{"compound": "freestanding (101)-oriented Hf0.5Zr0.5O2 thin film 12 cation layers thick, cut from the ferroelectric orthorhombic Pca2_1 phase", "system": "polar axis c, Hf and Zr in alternate planes, bare", "method": "r2SCAN+rVV10", "remark": "not checked against measurements; it may have no barrier to the lower form; only metastable; the k-mesh can miss a band edge", "electron affinity from the bulk CBM at the positive polar surface [eV]": 0.49, "bulk-referenced electron affinity (negative polarization face) [eV]": 3.84}
{"compound": "InGaZnO4 in the amorphous state", "system": "In atom (neighbours O at 2.02, 2.11, 2.11, 2.18 and 2.34 Å; nearest metal Ga at 2.90 Å; 2.34 Å from the defect) at an O vacancy (charge +1; the missing O was bonded to 3 In and 1 Zn; nearest metals Zn at 1.8 Å, In at 2.0 Å, In at 2.3 Å, In at 2.5 Å and Ga at 3.6 Å)", "method": "LAK on r2SCAN geometries", "remark": "not checked against measurements; a learned potential made the glass; the isotropic part lacks core polarization; this form is never the stable one in HSE06", "isotropic hyperfine constant A_iso of ¹¹⁵In [MHz]": 198, "¹¹⁵In A-tensor principal value (smallest by absolute value) [MHz]": 183, "¹¹⁵In HFCC (intermediate-magnitude principal component) [MHz]": 184, "largest-magnitude principal value of the ¹¹⁵In hyperfine tensor [MHz]": 229}
{"compound": "aqueous cleavage of the Zn-O bond of Zn(OH)(H2O)2-OIn(OH)2(H2O) (a cluster model of an oxide of In, Ga, Zn or Sn, such as IGZO or ITO) by oxalic acid", "system": "3 further explicit waters, etchant at 1 mol/L, a path on which the metal first binds the new group", "method": "B3LYP-D4/C-PCM", "remark": "this method missed its lab check; rough, as its top isn't a saddle; the metal has fewer neighbors than in many solids, so may react far more easily than its film; the metal may hold too few waters; ωB97M-V's barriers on metals are below measured ones; forms with a further bridge, which can be much lower, were left out", "free energy difference at 25 °C between the two points that fix the ωB97M-V barrier (upper minus lower) [kJ/mol]": 43.8}
{"compound": "m-HfO2", "system": "complex of a hydrogen interstitial and a carbon-for-oxygen substitution, on the O site with 3 Hf neighbours at a mean 2.08 Å, net spin 0 μB at charge +3 and 1 μB at charge +2, in a metastable form at charge +2", "method": "HISS", "remark": "it has rearranged away from the named sites; one charge is never the lowest (negative U); from an extrapolated curve; such barriers missed their lab check, and real ones can be far lower", "classical electron-capture energy barrier from the crossing of the configuration-coordinate curves, initial charge +3 [eV]": 0.02}
{"compound": "anatase-phase TiO2 with 4 F substituted for O and 1 Ti atom removed in a cell of 16 formula units", "system": "lowest arrangement found, stress-free, space group C2, the ideal anatase cell's axes a ≤ b", "method": "LDA", "remark": "not checked against measurements; includes local shifts around the defects", "mean polar displacement Δ_Ti along a [angstrom]": 0.006, "mean Ti polar displacement ⟨u_b⟩ [angstrom]": 0.006, "average polar displacement of Ti along c [angstrom]": 0.000, "P_ionic from formal oxidation states [μC/cm²]": 1.8}
{"compound": "C", "space_group": "Fd-3m", "system": "Ga on C's site, net spin 2 μB at charge +1 and 1 μB at charge 0", "method": "r²SCAN", "remark": "the carrier changes its orbital on the way; one charge would lose its carrier to a band; from an extrapolated curve; such barriers missed their lab check, and real ones can be far lower", "classical barrier for hole capture at charge state 0 (configuration-coordinate diagram) [eV]": 0.08}
{"compound": "fluorine-assisted abstraction Si2H6* + F* → SiH3SiH2* + HF* on Mo(110) precovered with 7.1 F per nm²", "system": "1.12 nm² cell", "method": "RPBE//rev-vdW-DF2", "remark": "not checked against measurements; the layer rearranges into a higher form than its reference, and a lower one may exist; an adsorbate has partly split; an adsorbed state may be short-lived; it may split as it lands", "reaction energy with each species adsorbed separately [eV]": -0.11}
{"compound": "clean InP(110) surface after uptake of 8.2 Cl atoms/nm²", "system": "reaction Cl(g) → Cl(surface), 1.47 nm² cell", "method": "r2SCAN+rVV10", "remark": "this method missed its lab check on metals; a rebuilt layer, which a real surface needn't reach", "mean ΔE_rxn from zero up to this coverage [eV]": -3.12}
{"compound": "β-Si3N4", "system": "chromium-for-silicon substitution, charge 0, spin 1, about Cs symmetry, nucleus: Si with 4 N at 1.73 to 1.74 Å, 2.98 Å from the atom with the most spin", "method": "PBEsol on HSE06 geometries", "remark": "the isotropic part lacks core polarization", "²⁹Si isotropic hf coupling (A_xx + A_yy + A_zz)/3 [MHz]": -12.8, "²⁹Si dipolar hyperfine coupling T (A∥ = a_iso + 2T) [MHz]": -0.99}
{"compound": "gaseous HfPh(OMe)3⁺", "system": "doublet, rearranged, cation of: trimethoxo(phenyl)hafnium", "method": "ωB97X-D3(BJ)", "zero-point energy [eV]": 5.865}
{"compound": "dissociation of adsorbed CH2N into adsorbed HCN and H on Ni/Si-terminated NiSi(010) (b < a < c setting)", "method": "harmonic transition-state theory on optB88-vdW//rev-vdW-DF2", "remark": "the same calculation in rev-vdW-DF2 missed its lab check on barriers", "base-10 logarithm of the forward reaction rate constant in s⁻¹ at 200 °C": 3.5, "base-10 logarithm of the forward reaction rate constant in s⁻¹ at 300 °C": 5.3, "base-10 logarithm of the forward reaction rate constant in s⁻¹ at 400 °C": 6.5, "log10 of the reverse rate constant in s⁻¹ at 300 °C, per site at unit coverages": 4.4}
{"compound": "thermal ALD of WSi2 on Si-terminated tetragonal WSi2(112) from W((CH3)3CN)2(N(CH3)2)2, then SiHCl3, then H2", "system": "doses: 10 Pa for 2 s then 100 Pa for 10 s then 100 Pa for 10 s, with 5 s purges", "method": "a mean-field microkinetic model on rev-vdW-DF2 (worse than guessing on published processes)", "remark": "this model missed its lab check; growth from the precursor alone may be false; the model has no sink for the precursor's carbon, so any that stays limits growth; some by-products' volatility is assumed; saturation is unsure, as dense layers rebuild the surface; no growth of WSi2, with solid Si3N4 favoured; that may be false, as this functional puts deposition too far uphill", "net Si atom uptake per ALD cycle at 100 °C [atoms/nm²]": 0.00, "net W atom uptake per ALD cycle at 100 °C [atoms/nm²]": 0.00, "net Si atom uptake per ALD cycle at 200 °C [atoms/nm²]": 0.00, "net W atom uptake per ALD cycle at 200 °C [atoms/nm²]": 0.00, "net Si atom uptake per ALD cycle at 400 °C [atoms/nm²]": 0.042, "net W atom uptake per ALD cycle at 400 °C [atoms/nm²]": 0.021}
{"compound": "wurtzite ZnO", "system": "hydrogen interstitial, charge +1", "method": "HSE06", "remark": "its small supercell probably lowers the symmetry; rough, as an atom is too loosely held to be harmonic", "on-site IFC of H (softest axis) [eV/Å²]": 1.2, "on-site force constant of H along the intermediate principal axis [eV/Å²]": 1.2, "largest eigenvalue of the on-site force-constant matrix of H [eV/Å²]": 52.7}
{"compound": "Si dangling bond back-bonded to three Si atoms near the HfSiO4/Si(001) interface", "system": "0.5 Å into the Si from interface 2, the lower (001) face of Si against HfSiO4, total charge +1, reaction: Si-H + H on an anion → bare Si + H2", "method": "HISS", "remark": "one path at one site in one model; the H2 is bound to the site; the same calculation in HSE06 missed its lab check", "TS energy vs. isolated DB⁰ + H2(g) + h⁺ at the Si VBM [eV]": -0.28, "final-state energy relative to the isolated neutral dangling bond, gas-phase H2 and a hole at the Si VBM [eV]": -0.37}
{"compound": "gas-phase dissociation Zr(NH2)(NMe2) → Zr(NH2) + NMe2", "method": "ωB97M-V//ωB97X-D3(BJ)", "remark": "not checked against measurements; a ground state's spin is unsure; spin-contaminated", "ΔE_diss(0 K) [eV]": 3.71}
{"compound": "gas-phase dissociative ionization e⁻ + V(NMe2)2 → V(NMe2)⁺ + NMe2 + 2 e⁻", "method": "r2SCAN-D4//ωB97X-D3(BJ)", "remark": "not checked against measurements", "0 K thermochemical threshold energy [eV]": 9.30}
{"compound": "EtSH adsorbed on bare θ-TaN(0001), ending in Ta", "system": "coverage 1.12 per nm², intact", "method": "rev-vdW-DF2", "remark": "the surface is metastable, as it has a lower form; at best metastable, as a reacted form is lower in r2SCAN+rVV10", "shortest S_ads–Ta_surf bond distance [angstrom]": 2.46}
{"compound": "Si3N4 with an overlayer of SiO2 (model 2)", "system": "Si atom (bonded to 4 N at 1.69 to 1.78 Å; 6.4 Å into the amorphous Si3N4 from the interface) in a stack", "method": "r2SCAN ΔSCF on HSE06 geometries", "remark": "atoms' shifts narrowly missed their lab check; one small model of the interface; the frozen core made Si's shifts 12% too large in test molecules", "Si 2p core-electron binding energy shift (ΔCEBE), with the a-Si3N4 interior average set to zero [eV]": 0.28}
{"compound": "the reaction Ir(MeCp)(cod)(g) + 14 HCOOH(g) → Ir(s) + 28 CO(g) + 47/2 H2(g)", "system": "cod: 1,5-cyclooctadiene", "method": "CCSD(T) with measured sublimation enthalpies", "ΔH(298 K) of reaction [eV]": 20.51}
{"compound": "a-InGaZnO (In:Ga:Zn = 2:1:2)", "system": "In atom (neighbours O at 2.04, 2.06, 2.16 and 2.27 Å; H at 1.80 Å; nearest metal Zn at 2.78 Å; 1.8 Å from the defect) at interstitial H (charge -1; as H on metal; nearest metals In at 1.8 Å, Zn at 1.8 Å, In at 3.0 Å, Zn at 3.1 Å and Zn at 3.2 Å)", "method": "LAK on r2SCAN geometries", "remark": "such values missed their lab check, which had only other elements; a learned potential made the glass; usually not the lowest form at this charge", "indium-115 quadrupolar coupling C_Q [MHz]": -184, "quadrupolar asymmetry": 0.59}
{"compound": "otherwise hydrogen-covered (110) surface of silicon", "system": "reaction Si3H8(g) → Si3H7* + H* (dissociative adsorption) at two bonded surface atoms (bare Si and bare Si), 1.25 nm² cell", "method": "r2SCAN+rVV10", "length of the new Si-Si bond in the product [Å]": 2.36, "length of the newly formed H–Si bond in the product [angstrom]": 1.49}
{"compound": "gaseous Mo(NtBu)2H", "system": "name: bis(tert-butylimido)hydridomolybdenum", "method": "B2GP-PLYP-D3(BJ)//ωB97X-D3(BJ)", "remark": "not checked against measurements; a ground state's spin is unsure", "adiabatic electron affinity (AEA) [eV]": 1.01}
{"compound": "D023 ZrAl3", "space_group": "I4/mmm", "method": "optB88-vdW//rev-vdW-DF2", "harmonic formation enthalpy at 298 K [eV per atom]": -0.494}
{"compound": "4H-SiC", "system": "complex of a silicon monovacancy and an oxygen-for-carbon substitution, 4H polytype, charge -2, on the Si site with 4 C at 1.88 to 1.89 Å and the C site with 4 Si at 1.88 to 1.90 Å, atom: C with 3 Si at 1.77 to 1.78 Å, 2.1 Å from the defect", "method": "HSE06 ΔSCF on r2SCAN geometries", "remark": "such values missed their lab check", "C 1s XPS chemical shift vs. the equivalent site in the defect-free crystal [eV]": -2.72, "C 1s binding energy minus its site-averaged value in the defect-free lattice [eV]": -2.75}
{"compound": "vacancy-compensated La-doped ZrO2 (monoclinic, P21/c) with 6.25% La on cation sites and 1.56% vacancies on O sites", "system": "clamped to the polar phase's (001) plane at -1% biaxial strain, in its own lowest orientation, one quasi-random Zr30La2O63 cell", "method": "r2SCAN+rVV10", "Born effective charge Z* of La (average) [e]": 4.35, "Born effective charge Z* of Zr (average) [e]": 5.29, "Born effective charge Z* of O (average) [e]": -2.66}
{"compound": "Hf(NEtMe)4 adsorbed on fluorinated monoclinic ZrO2(-111), with 18.0 F per nm²", "system": "coverage 0.75 per nm², intact", "method": "r2SCAN+rVV10", "remark": "partly dissociated, with a bond stretched by over 18%; the surface is metastable, as it has a lower form; a bond of the surface opens", "net Bader charge of the adsorbate [e]": 0.37, "change in vacuum level on adsorption [eV]": -1.67}
{"compound": "Hf0.5Zr0.5O2 in the tetragonal P42/nmc phase with 6.25% germanium substitution on the cation sublattice", "system": "clamped to the polar phase's (001) plane at -1% biaxial strain, in its own lowest orientation, one quasi-random Hf15Zr15Ge2O64 cell", "method": "PBEsol", "remark": "not checked against measurements", "smallest pseudocubic lattice constant [angstrom]": 4.964, "intermediate pseudocubic lattice constant [angstrom]": 5.073, "long-axis lattice parameter of the pseudocubic cell [angstrom]": 5.214}
{"compound": "Ti solutes at the symmetric Σ11 (113)[1-10] tilt boundary in fcc Al", "system": "substituting for Al, 2.52 solute atoms per nm²", "method": "r2SCAN + Landauer transport", "remark": "this method missed its lab check on pure metals' clean boundaries; may not be converged", "segregation-induced change in GB specific resistance [fΩ m²]": 0.267, "specific resistance [fΩ m²]": 0.613, "1 − T̄ (T̄ = mean electron transmission probability) [%]": 46.9, "Landauer conductance per unit area [×10¹⁵ S/m²]": 0.7642}
{"compound": "O loss from TaO(OH)⁺ to give Ta(OH)⁺ in the gas phase", "method": "ωB97M-V//ωB97X-D3(BJ)", "remark": "not checked against measurements; a ground state's spin is unsure", "dissociation energy at 0 K [eV]": 7.29}
{"compound": "the gas-phase ion-pair formation e⁻ + AlMe(NH2)2 → Al(NH2)2⁺ + CH3⁻ + e⁻", "method": "r2SCAN-D4//ωB97X-D3(BJ)", "remark": "not checked against measurements", "0 K thermochemical threshold energy [eV]": 10.24}
{"compound": "vacancy-compensated Nd-doped HfO2 (monoclinic, P21/c) with 6.25% Nd on cation sites and 1.56% vacancies on O sites", "system": "clamped to the polar phase's (111) plane at +2% biaxial strain, in its own lowest orientation, one quasi-random Hf30Nd2O63 cell", "method": "LDA", "remark": "not checked against measurements", "smallest pseudocubic lattice constant [angstrom]": 4.920, "intermediate pseudocubic lattice constant [angstrom]": 5.071, "long-axis lattice parameter of the pseudocubic cell [angstrom]": 5.281}
{"compound": "bare Pt(111)", "system": "one impact of a neutral 14.3 eV Xe atom, incident at 45° from the normal, on a line that passes 0.89 Å from Pt at the top and 1.11 Å from Pt at the top, slab at 0 K, depths below the host's highest atom, negative above it", "method": "r2SCAN molecular dynamics", "remark": "one trajectory, not a mean", "potential energy change at 1.3 fs [eV]": -0.06, "potential energy change at 16.5 fs [eV]": -0.10, "potential energy change at 30.6 fs [eV]": -0.12, "potential energy change at 44.8 fs [eV]": 0.00, "potential energy change at 59 fs [eV]": 0.45, "potential energy change at 73.7 fs [eV]": 2.61}